First-principles data

## (112̄0) CaNiO₃ surface (R3̄c), d_slab = 5.3 Å
r2SCAN+rVV10 results
remark: doubtful: it includes the strain energy of another functional's geometry
surface energy: 1.2 J/m2

## AuBi₂Y (C2/m)
HSE06 hybrid DFT results
density of states within about 0.4 eV of the Fermi level: 0.314 states/eV per atom

## CaY2Al9 (R-3m), W substituting for Ca, 1 in 4
BLYP results
remark: doubtful: it includes the strain energy of another functional's geometry
substitution energy: 2.3 eV

## Sb6Se4Te5 (C2/m), Br substituting for Se (3-fold site), 1 in 12
PET-OMat-S+D3(BJ) (machine-learned potential) results
substitution energy: -0.5 eV

## CrFe3Co4 (Fmm2)
PET-OMat-S (machine-learned potential) results
shear modulus (Hill average): 109.8 GPa
Young's modulus (Hill average): 252.3 GPa
highest zone-centre vibration of the computed cell: 284.0 cm⁻¹
energy of mixing from CrCo and FeCo in the Pmma structure: -8.843 meV/atom
Poisson's ratio (Hill average): 0.149
longitudinal speed of sound in a polycrystal: 5.522 km/s

## HfLaPt₂Sc (F222)
PET-OMat-S (machine-learned potential) results
shear modulus (Hill average): 23.41 GPa
Young's modulus (Hill average): 65.31 GPa
elastic constant C11: 151.2 GPa
elastic constant C12: 78.23 GPa
elastic constant C13: 87.77 GPa
elastic constant C33: 124.0 GPa

## (1 0 0) HfS₄W surface (P2₁), d_slab = 11.3 Å
HSEsol results
remark: doubtful: the gap is so narrow that the bands may be crossed or inverted
calculated smallest direct gap: 0.180 eV

## digallium pentatelluride (I4/m), Re_Ga, site fraction 1/8
PET-OMat-S (machine-learned potential) results
substitution energy: 3.3 eV

## (0 1 0) Co₂Fe₃Mn surface (Cmmm), d_slab = 11.9 Å
HSE06 hybrid DFT results
remark: doubtful: it includes the strain energy of another functional's geometry
surface energy: 2.5 J/m2

## InAl3N4 (Amm2)
HSE06 hybrid DFT results
calculated widest gap near the Fermi level: 3.172 eV
calculated gap between filled and empty levels: 3.172 eV

## B₄HfTa (P6/mmm)
r2SCAN+rVV10 results
remark: doubtful
density of states within about 0.4 eV of the Fermi level: 0.226 states/eV per atom

## Ga2SeS (P-3m1), sheet, 1 layer
r2SCAN+D3(BJ) results
mean distance to the nearest neighbour: 2.393 Å
height between the outermost atoms: 4.669 Å
lattice constant a: 3.664 Å

## (112̄0) Cl₂FrK surface (R3̄m), d_slab = 11.7 Å
HSE06 hybrid DFT results
ionization energy: 6.4 eV

## cubic rubidium hexafluorotitanate (Fm3̄m), S_F, site fraction 1/24
DFT (PBEsol) results
mean distance from the doped site to its nearest neighbour: 2.417 Å
change in volume per atom: 6.980 %

## N₂STe₂Y₄ (C2/m)
r2SCAN+D3(BJ) results
hole mass (harmonic mean over directions): 0.379 m_e

## ordered Ge₀.₃₇₅Si₀.₆₂₅ (P2/m), Sb_Si (site 3 of 5), site fraction 1/20
SG4 results
calculated gap between filled and empty levels: 0.000 eV

## (101̄0) ruthenium monoboride surface (P6₃/mmc), d_slab = 9.8 Å
HSE12s results
work function: 5.1 eV

## Al₂BGa₂P₅ (Cm)
HSE06 hybrid DFT results
onset of strong absorption (10 per μm): 3.926 eV
reflectance at 589 nm: 26.12 %
refractive index at 589 nm: 3.091
extinction coefficient at 589 nm: 0.003
refractive index at 193 nm: 2.253
extinction coefficient at 193 nm: 3.251

## In₂NP (P3m1), C_N (site 1 of 3), site fraction 1/9
r2SCAN+D3(BJ)-ATM results
substitution energy: 2.2 eV

## CdIn₃Mg₄ (P4/mmm)
rMGGAC results
density of states within about 0.4 eV of the Fermi level: 0.355 states/eV per atom

## chalcopyrite CuGaSe2 (I-42d)
DFT (PBEsol) results
calculated gap between filled and empty levels: 0.121 eV

## CoFe₃Nb₂ (P6₃/mmc), Cu_Fe, site fraction 1/18
r2SCAN meta-GGA results
lattice constant a: 4.878 Å
lattice constant c: 7.882 Å
mean distance from the doped site to its 6 nearest neighbours: 2.464 Å
change in volume per atom: -0.279 %

## (1 0 0) H₄K₂Pt surface (P4₂/mnm), d_slab = 8.3 Å
MS2 results
ionization energy: 4.7 eV

## Br₆FeZr (C2/m), In_Fe, site fraction 1/4
rMS-RPBEl results
net spin moment of the cell: 3.034 μB
largest spin moment on one atom: 3.558 μB

## wurtz-stannite CdCu₂S₄Si, Ga_Si, site fraction 1/4
r2SCAN+D3(BJ) results
substitution energy: 0.3 eV

## Ag₂Ca₄Ga (R3̄m)
r2SCAN meta-GGA results
lattice constant a: 5.190 Å
lattice constant c: 25.21 Å
density: 3.776 g/cm³
mean distance to the nearest neighbour: 3.120 Å
shortest distance between two atoms: 3.108 Å

## AsSb₃Te₃ (C2/m), neutral V_As, 42 atoms/cell
r2SCAN+D3(BJ) results
mean outward shift of the defect site's first shell of neighbours: 0.005 Å
largest shift of a host atom: 0.222 Å

## Al4NPAs2 (Pmm2), neutral As-on-Al antisite (next to 1 N), 32-atom cell
r2SCAN meta-GGA results
largest shift of a host atom: 0.529 Å

## HfZrS2Se2 (P21/m), neutral Zr-on-Hf antisite, 24-atom cell, from the pure elements
rVV10 results
defect formation energy: -0.1 eV

## Cu₂GeHgS₂Te₂ (Fmm2), Zn_Cu, site fraction 1/8
vdW-DF-cx results
density of states within about 0.4 eV of the Fermi level: 0.157 states/eV per atom

## (1 1 0) AlCa₃Mg₂ surface (P4/mmm), d_slab = 10.8 Å
r2SCAN+rVV10 results
density of states within about 0.2 eV of the Fermi level: 0.756 states/eV per atom

## ZrIr4Sn6 (I-42m), (001) surface, 4.8 Å film
SOGGA results
work function: 4.5 eV